First-principles data

Task: estimate the DD-PBE0 on HSE06 geometries result for the Ta_Hf-Zr_Hf complex in ferroelectric orthorhombic hafnium oxide (0 charge state, S = 1/2, symmetry close to C1) (remark: the electron may be partly the host's own).
Answer: net spin on all the Hf atoms 0.05 electrons, net spin on all the O atoms 0.24 electrons, net spin on all the Ta atoms 0.69 electrons and net spin on all the Zr atoms 0.02 electrons

Task: estimate the HISS result for V_N near the interfaces of Si₃N₄ on polar-terminated GaN (6.0 Å inside GaN from interface 2, Si₃N₄/GaN on the (000-1) N face) (remark: one site in one model; shallow levels aren't counted).
Answer: stable charge with the Fermi level at the VBM of GaN 3 e and stable charge with the Fermi level at the CBM of GaN -1 e

Q: What does r²SCAN+rVV10 give for OH adsorbed on 4H-SiC(000-1), with one H on each top C atom (coverage 1.02 per nm², intact) (remark: a bond of the surface opens)?
A: The net Bader charge on the adsorbate is -0.85 e, the vacuum level shift on adsorption is 0.29 eV and the magnitude of the adsorbate's Hirshfeld spin moment is 0.00 μB.

Q: What does r2SCAN give for N replacing one Ge atom near the interface of the GeO₂/Ge(001) stack after H addition (4.0 Å from interface 1 on the Ge side) (remark: one site in one model; not checked against measurements)?
A: The binding energy (positive if bound) relative to a free H atom (charge 0 before and after) is 3.17 eV, the binding energy (positive if bound) relative to a free H atom (charge -1 before and after) is 2.70 eV, the binding energy (positive if bound) relative to a free H atom (Fermi level at the VBM of Ge) is 3.03 eV, the binding energy (positive if bound) relative to a free H atom (Fermi level at mid-gap of Ge) is 2.90 eV and the binding energy (positive if bound) relative to a free H atom (Fermi level at the CBM of Ge) is 2.77 eV.

Task: estimate the binary-encounter-Bethe (BEB) theory on G0W0 levels//ωB97X-D3(BJ) result for gaseous TiF4(PMe3) (name: tetrafluoro(trimethylphosphine)titanium) (remark: not checked against measurements).
Answer: peak total electron-impact ionization cross section 20.1 Å² and electron energy at the peak of the ionization cross section 90 eV

Q: What does ωB97M-V//r²SCAN+rVV10 give for HCOOH adsorbed on the clean La₂O₃(0001) surface of the hexagonal phase (intact molecule, surface coverage 0.83 nm^-2) (remark: at best metastable, as a reacted form is lower in r2SCAN+rVV10; a bond of the surface opens)?
A: The adsorption energy (negative if bound) is -1.11 eV.

Task: estimate the r²SCAN+rVV10 result for the band of the bend of OH bonded to two Zn (the higher in wavenumber of 2 such; one mode per cell) at the reacting site after the step O-H* + O-WF5* → (O)2WF4* + HF (earlier: WF6 binds at O-H and loses F as HF) on OH-terminated amorphous InGaZnO₄ (6.9 OH nm⁻²) (cell covering 1.2 square nanometres) (remark: one small patch, and a learned potential made the glass; the product may have lower forms).
Answer: share of the named motion in the band 79 %

Q: What does harmonic transition-state theory on optB88-vdW//rev-vdW-DF2 give for the reaction PtO(Cp)* → PtO* + (Cp)* on Pt(111) (remark: the same calculation in rev-vdW-DF2 missed its lab check on barriers; an adsorbate's ring lies on the surface, and has nearly left its metal)?
A: The log10 of the forward rate constant in s⁻¹ (200 °C) is 6.1, the log10 of the forward rate constant in s⁻¹ (300 °C) is 7.4 and the log10 of the forward rate constant in s⁻¹ (400 °C) is 8.3.

Q: What does RPBE//rev-vdW-DF2 give for Al(N(CH3)2)3 adsorbed on Al-terminated RuAl(100) precovered with 5.0 Cl per nm² (1.61 nm² of surface per periodic cell) (remark: the same calculation in rev-vdW-DF2 missed its lab check on clean surfaces; it binds differently on the clean surface)?
A: The change in adsorption energy from the clean surface (positive if weaker) is 0.04 eV.

Q: What does HSE06 give for the Ti_In-V_In complex in bixbyite indium oxide (6-fold O-coordinated In site (mean distance 2.18 Å) and 6-fold O-coordinated In site (mean distance 2.19 Å), total magnetic moment 2 μB for q = +2 and 1 μB for q = +1) (remark: the same atoms are lower as another defect; such values missed their lab check)?
A: The effective phonon energy (charge +2, along the +2/+1 configuration coordinate) is 27 meV, the relaxation energy (charge +1, from the geometry of charge +2) is 1.09 eV, the Huang Rhys factor (charge +1, from the geometry of charge +2) is 31, the effective phonon energy (charge +1, along the +2/+1 configuration coordinate) is 31 meV and the emission width at 0 K (electron capture at charge +2) is 0.48 eV.

Task: estimate the PBEsol result for the band of the bend of CH bonded to two C (mixed with the bend of CH bonded to two C and Hf; the 7th highest in wavenumber of 7 such; one mode per cell) at the reacting site after the step O-H* + Hf(MeCp)2Me(OMe) → O-Hf(MeCp)2(OMe)* + CH4 on hydroxylated α-Al2O3(0001), with 15.3 bridging OH per nm² (1.4 nm² cell) (remark: not checked against measurements; the product may have lower forms; rough, from few k-points).
Answer: infrared intensity (per cell, summed over both in-plane directions) 13 km/mol

Q: What does rev-vdW-DF2//r²SCAN+rVV10 give for the reaction Hf(Me2amd)3* + F* → Hf vacancy + HfF(Me2amd)3(g) (Me2amd = N,N'-dimethylacetamidinate) at a top Hf atom (originally bonded to 6 F; already out on the surface, 6.3 Å from its lattice site) on fluorinated monoclinic HfO2(-111), with 18.3 F per nm² (in a rebuilt form of the surface, 1.31 nm² cell) (remark: not checked against measurements; the surface has many rebuilt forms, and lower ones may exist; the surface is metastable, as it has a lower form)?
A: The desorption energy of the etch product is 3.19 eV.

Q: What does HSE06 on r²SCAN+rVV10 geometries give for polar orthorhombic (Pca21) HfO2 with Sr on 6.25% of the cation sites and compensating vacancies on 3.12% of the O sites (clamped to the polar phase's (001) plane at +2% biaxial strain, in its own lowest orientation, one quasi-random Hf30Sr2O62 cell) (remark: not checked against measurements)?
A: The highest filled level relative to the polar Pca21 film's (aligned at the anions) is -0.03 eV and the lowest empty level relative to the polar Pca21 film's (aligned at the anions) is 0.07 eV.

Q: What does r²SCAN+rVV10//rev-vdW-DF2 give for the reaction NHN* → NH* + N* on Ir(100) (remark: not checked against measurements)?
A: The reaction energy (each species adsorbed separately) is -0.46 eV.

Task: estimate the RPBE on r²SCAN geometries result for Ni on Ru's site in RuSi (Pm-3m) (rich limits set by the pure elements or spontaneous vacancies, ignoring other compounds) (remark: not checked against measurements).
Answer: solution energy (Ru-rich, Ni from bulk Ni) 0.63 eV and solution energy (Si-rich, Ni from bulk Ni) 0.16 eV

Task: estimate the r2SCAN result for an In atom (bonded to 6 O at 2.12 to 2.30 Å) in a-In–Ga–Zn–O with cation ratio In:Ga:Zn = 3:1:1 (defect-free quenched configuration #7) (remark: such values missed their lab check, which had only other elements; a learned potential made the glass).
Answer: quadrupole coupling C_Q of ¹¹⁵In 223 MHz and field-gradient asymmetry η 0.45

Q: What does BEEF-vdW + harmonic transition-state theory on rescaled rev-vdW-DF2 geometries and vibrations give for inward diffusion of O at the Ti(0001) surface (1.9 O atoms/nm², from its most stable site on the surface to that up to 2.15 Å deep) (remark: the same calculation in rev-vdW-DF2 missed its lab check; magnetic, but relaxed without spin)?
A: The log10 of the rate constant in s⁻¹ (200 °C) is -5.6, the log10 of the rate constant in s⁻¹ (300 °C) is -2.4 and the log10 of the rate constant in s⁻¹ (400 °C) is -0.1.

Task: estimate the harmonic transition-state theory on RPBE//rev-vdW-DF2 result for the elementary step CH₃CH₂I* → C₂H₅* + I* on I-covered Rh(111) with 5.0 preadsorbed I atoms per nm² (1.01 nm² of surface per periodic cell) (remark: any barrier to entering the layer is left out).
Answer: log10 of the reaction probability per collision from the gas (300 °C, if the layer doesn't block it) -17.4

Task: estimate the RPBE//rev-vdW-DF2 result for the reaction Ni(Me-amd)2* → Ni(CH3NC(CH3)NCH2)(Me-amd)* + H* on Ni/Si-terminated NiSi(111) precovered with 2.6 Si per nm² (1.54 nm² cell, Me-amd: N,N'-dimethylacetamidinate) (remark: the saddle has no imaginary mode on a rigid slab; DFT didn't follow the whole path; it binds differently on the clean surface).
Answer: energy of the transition state less that on the clean surface, both relative to the gas 1.88 eV

Q: What does r2SCAN give for an O atom (bonded to 2 In and 2 Zn; 3.32 Å from the defect) at an O vacancy holding one H (charge +1; as H on metal; the missing O was bonded to 4 Zn; nearest metals Zn at 1.9 Å, Zn at 2.0 Å, Zn at 2.2 Å, Zn at 2.3 Å and Zn at 2.7 Å) in amorphous InZnO_x (In/Zn = 1/5) (remark: such values missed their lab check; a learned potential made the glass)?
A: The quadrupole coupling C_Q of ¹⁷O is -2.46 MHz and the field-gradient asymmetry η is 0.45.

Task: estimate the r²SCAN on r²SCAN+rVV10 geometries result for a C atom (bonded to O and 2 C) of intact adsorbed hexafluoroacetylacetone (enol) on bare In₀.₅Ga₀.₅As(110) surface (adsorbed at an areal density of 0.69/nm²) (remark: the alloy is an ordered stand-in).
Answer: Bader charge of C (ground state) 0.57 e

Task: estimate the r²SCAN molecular dynamics result for the recoil ejection of N from the surface of initially clean Mo(100) with 15.2 N atoms added per nm² (PKA: outermost N with 3 N–Mo bonds to the surface, E_PKA = 8.299 eV, direction: outward normal, cell: 0.79 nm², temperature: 0 K, one trajectory).
Answer: rise of the N (at 5.23 fs) 0.54 Å, rise of the N (at 11.76 fs) 1.06 Å, rise of the N (at 21.47 fs) 1.58 Å, rise of the N (at 32.94 fs) 2.01 Å and rise of the N (at 52.46 fs) 2.56 Å

Q: What does r²SCAN on HSE06 geometries give for Al on Si's site next to Ti on Hf's site in HfSiO4 (I41/amd) (charge 0, spin 1/2, about Cs symmetry, nucleus: O with 1 Al at 1.83 Å, 1 Ti at 2.12 Å and 1 Hf at 2.41 Å, with the most spin) (remark: in a test radical the isotropic part was over 25% off the all-electron value)?
A: The isotropic ¹⁷O hyperfine coupling a is -90.8 MHz and the axial ¹⁷O hyperfine coupling b (A∥ = a + 2b) is -111 MHz.

Task: estimate the HSE06 result for the point defect La_Zr in monoclinic zirconia (charge +2, spin 3/2, about C1 symmetry, nucleus: O with 1 O at 2.10 Å and 4 Zr at 2.22 to 2.45 Å, 8.09 Å from the atom with the most spin) (remark: a lower, rearranged state exists).
Answer: isotropic ¹⁷O hyperfine coupling a -24.3 MHz, axial ¹⁷O hyperfine coupling b (A∥ = a + 2b) -24.6 MHz, quadrupole coupling eQVzz/h of ¹⁷O -7.34 MHz, field-gradient asymmetry η 0.04, net spin on the atom (in its Voronoi cell) 0.458 electrons and net s spin on the atom (in its PAW sphere) 0.012 electrons

Q: What does B2GP-PLYP-D3(BJ)//ωB97X-D3(BJ) give for the gas-phase dissociative electron attachment e⁻ + Y(NHMe)3 → Y(NHMe)2⁻ + NHMe (remark: not checked against measurements)?
A: The thermochemical threshold energy at 0 K is 3.05 eV.

Q: What does PBEsol on rescaled r²SCAN geometries give for Cl at a vacancy trap on the W sublattice of WC (tungsten carbide) (P-6m2) (Cl environment: 5 W + 5 C, off-lattice host C) (remark: not checked against measurements; the small cell strains the interstitial, raising its energy)?
A: The binding energy of interstitial Cl to the vacancy (positive if they attract, without zero-point energy) is 6.66 eV and the binding energy of interstitial Cl to the vacancy (positive if they attract, with zero-point energy from r2SCAN) is 6.67 eV.

Task: estimate the rev-vdW-DF2 result for SiH3SiH2 adsorbed on Si-terminated C54-TiSi2(111) precovered with 1.7 C6H6 per nm² (1.82 nm² cell) (remark: this method missed its lab check on clean surfaces; the clean surface's cell may differ in width).
Answer: change in adsorption energy from the clean surface (positive if weaker) -0.07 eV

Task: estimate the transition-state theory on r²SCAN+rVV10 result for an isolated Al adatom at the A step of stepped Mg(0001) (square microfacet) (remark: this method missed its lab check on barriers; the adatom is metastable, as it's lower once it enters or rearranges the surface).
Answer: rate per path of descending the step by a hop (25 °C) 150000 s⁻¹, rate per path of descending the step by a hop (100 °C) 4e+06 s⁻¹, rate per path of descending the step by a hop (250 °C) 1.7e+08 s⁻¹ and rate per path of descending the step by a hop (400 °C) 1.3e+09 s⁻¹

Q: What does ωB97M-V/C-PCM//B3LYP-D4 give for the aqueous cleavage of the Hf-N bond of HfF3-NHHf(OH)3 (a cluster model of the oxidised surface of a nitride of Hf) by HF2⁻ (3 further explicit waters, etchant at 1 mol/L, a path on which the metal first binds the new group) (remark: this method missed its lab check; the metal has fewer neighbors than in many solids, so may react far more easily than its film; the metal may hold too few waters; ωB97M-V's barriers on metals are below measured ones; forms with a further bridge, which can be much lower, were left out)?
A: The Gibbs energy barrier at 25 °C (largest rise from the reactants or any minimum reached first) is 69.5 kJ/mol and the log10 of the Eyring rate per bond in s⁻¹ (25 °C, 1 mol/L of etchant) is 0.6.

Task: estimate the CCSD(T)//ωB97X-D3(BJ) result for the gas-phase proton-transfer reaction GeH₄ + CH₃CH(CH₃)OH → GeH₃OCH(CH₃)₂ + H₂ (remark: the same calculation in ωB97M-V missed its lab check on activation energies; its basis overbinds saddles with such heavy atoms, so the barrier is probably too low).
Answer: activation enthalpy at 298 K (from separated reactants, singlet path) 181.9 kJ/mol

Q: What does DD-r²SCAN give for the point defect Al_Ti in tetragonal strontium titanate (I4/mcm) (N↑ − N↓ equivalent to 2 μB at q = +1 and 1 μB at q = 0) (remark: one charge is never the lowest (negative U); depends on the cell's size; may include a distortion of the host itself; from an extrapolated curve; such values missed their lab check)?
A: The relaxation energy (charge +1, from the geometry of charge 0) is 1.06 eV and the Huang Rhys factor (charge +1, from the geometry of charge 0) is 23.

Task: estimate the HSE06 on r²SCAN geometries result for an O atom (bonded to 2 In and 2 Zn; 3.97 Å from the defect) at interstitial H (charge +1; as a hydroxyl; nearest metals Zn at 2.6 Å, In at 2.6 Å, In at 2.7 Å, In at 2.7 Å and In at 2.8 Å) in a-In–Ga–Zn–O with cation ratio In:Ga:Zn = 5:1:3 (remark: such values missed their lab check; a learned potential made the glass).
Answer: quadrupole coupling C_Q of ¹⁷O 2.63 MHz